{"formula": "Pb2Cd5SeTe6", "sg": "R3m", "xc": "PBEsol", "density ρ [g/cm^3]": 7.696, "mean nearest-neighbor separation [Å]": 3.014, "cell length a [Å]": 4.292, "lattice parameter c [Å]": 73.89, "average distance from the Cd site to its 6 nearest neighbors [Å]": 3.000}
{"formula": "Ba2SrMoO6", "sg": "Fm-3m", "xc": "PET-OMAD-S (machine-learned potential)", "volume per atom [Å3/atom]": 15.6}
{"formula": "SrCuPb", "sg": "P63/mmc", "case": "fixed SrCuGe cell", "xc": "HSE06", "calculated Eg [eV]": 0.00}
{"formula": "In3Al2GaN5As", "sg": "Cm", "case": "-1.5% [010] uniaxial strain, lateral dimensions fixed", "xc": "PBEsol", "D(E) averaged from about 0.4 eV below to about 0.4 eV above EF [states/eV per atom]": 0.099, "strain energy Es [meV per atom]": 2.285, "uniaxial normal stress (compression negative) [GPa]": -3.120}
{"formula": "Cd5Zn2Se2Te5", "sg": "R3m", "case": "+0.8% [0001] uniaxial strain", "xc": "HSE06", "calculated Eg [eV]": 1.03}
{"formula": "Zr5Ru4In", "sg": "P4/mmm", "xc": "r2SCAN", "cell length a [Å]": 3.244, "lattice parameter c [Å]": 17.39, "density ρ [g/cm^3]": 8.851, "mean nearest-neighbor separation [Å]": 2.845, "shortest Zr–neighbor distance in the first coordination shell [Å]": 2.805, "d_max from Zr to its first coordination shell [Å]": 3.264}
{"formula": "Ce2HfO6", "sg": "P-3m1", "case": "-2% [0001] uniaxial strain", "xc": "r2SCAN", "remark": "doubtful", "me* [m0]": 4.24}
{"formula": "NbAlF3", "sg": "Pm-3m", "xc": "HSE06", "formation enthalpy [eV/atom]": -1.38}
{"formula": "Ge", "sg": "R-3m", "xc": "LDA (VWN)", "D(E) averaged from about 0.2 eV below to about 0.2 eV above EF [states/eV per atom]": 0.469, "average Fermi velocity [10⁵ m/s]": 14.13}
{"formula": "TaVP2O10", "sg": "P4mm", "case": "at 6 GPa", "xc": "HSE06", "volume per atom [Å3/atom]": 11.1}
{"formula": "Fe3Zn", "sg": "I4/mmm", "xc": "WC", "remark": "doubtful: it includes the strain energy of another functional's geometry", "energy relative to the Fm-3m phase [meV per atom]": -17.87}
{"formula": "In3Sn5", "sg": "Pmmm", "xc": "LDA", "D(E) averaged from about 0.2 eV below to about 0.2 eV above EF [states/eV per atom]": 0.459}